Formula & Symmetry & System & Functional & Remark & Magnetic moment [μB/atom] \\
\hline
Rb3RhO4 & I4/mmm, tetragonal & uniaxial strain ε = -2% along [100] & r2SCAN meta-GGA & - & 0.25 \\
MoNi7 & Fm-3m, cubic & - & HSE06 hybrid DFT & doubtful: the run may have ended in a false, metastable or unconverged electronic or spin state & 0.33 \\